Q: What does r2SCAN+U give for rhombohedral LiMn₂Cr₃O₈ (R3m)?
A: The mean electron effective mass is 1.20 electron masses.

Task: estimate the DFT-r2SCAN result for tetragonal BaSrTiO₄ (I4mm).
Answer: mean electron effective mass 0.71 electron masses

Q: What does r2SCAN+rVV10 give for Rb2TcOCl5 (I4mm)?
A: The mean electron effective mass is 4.90 electron masses.

Task: estimate the DFT-r2SCAN result for tetragonal TlAgCu₂F₈ (I422).
Answer: mean electron effective mass 0.67 electron masses

Q: What does DFT-r2SCAN give for orthorhombic LiCrSnS₄ (Imma)?
A: The mean electron effective mass is 0.49 electron masses.

Task: estimate the r2SCAN+U result for Na4NiPd3O8 (C2/m).
Answer: mean electron effective mass 0.69 electron masses

Task: estimate the DFT-r2SCAN result for rhombohedral Lu₂O₃ (R3̄c).
Answer: mean electron effective mass 0.42 electron masses

Q: What does r2SCAN+rVV10 give for orthorhombic DyTeI (Pmmn)?
A: The mean electron effective mass is 0.70 electron masses.

Task: estimate the r2SCAN+U result for monoclinic ZnMnCr₂F₈ (C2/m).
Answer: mean electron effective mass 0.59 electron masses

Q: What does r2SCAN+rVV10 give for beta-MgCl₂?
A: The mean electron effective mass is 0.38 electron masses.

Q: What does r2SCAN+U give for monoclinic Sr₃CoNb₂O₉ (C2/m)?
A: The mean electron effective mass is 0.97 electron masses.

Task: estimate the r2SCAN+rVV10 result for orthorhombic BaLaCuTeSe₂ (Cmcm).
Answer: mean electron effective mass 0.65 electron masses

Q: What does DFT-r2SCAN give for Ba2ZrTiO6 (Fm-3m)?
A: The mean electron effective mass is 0.76 electron masses.

Task: estimate the r2SCAN+rVV10 result for monoclinic SrCl₂·2H₂O (C2/c).
Answer: mean electron effective mass 0.41 electron masses

Q: What does r2SCAN+rVV10 give for rhombohedral RbAg₂InBr₆ (R3)?
A: The mean electron effective mass is 0.36 electron masses.

Task: estimate the DFT-r2SCAN result for orthorhombic Sr₂BiMnS₅ (Cmc2₁).
Answer: mean electron effective mass 2.10 electron masses

Q: What does DFT-r2SCAN give for tetragonal ZnGaAlS₄ (I4̄)?
A: The mean electron effective mass is 0.30 electron masses.

Task: estimate the DFT-r2SCAN result for Ag3Bi3TiS8 (R-3m).
Answer: mean electron effective mass 2.10 electron masses

Task: estimate the r2SCAN+rVV10 result for monoclinic BaGeP₂ (C2/c).
Answer: mean electron effective mass 0.42 electron masses

Task: estimate the DFT-r2SCAN result for rhombohedral FrTl(SeO₄)₂ (R3̄).
Answer: mean electron effective mass 0.71 electron masses

Task: estimate the DFT-r2SCAN result for rhombohedral K₇BaLu₂B₁₅O₃₀ (R32).
Answer: mean electron effective mass 0.64 electron masses

Task: estimate the r2SCAN+rVV10 result for monoclinic C₃H₇N₄Cl (C2/c).
Answer: mean electron effective mass 3.20 electron masses

Task: estimate the r2SCAN+U result for RbFeInF6 (C2).
Answer: mean electron effective mass 0.65 electron masses

Task: estimate the DFT-r2SCAN result for orthorhombic Li₂BaSbH (Cmcm).
Answer: mean electron effective mass 0.44 electron masses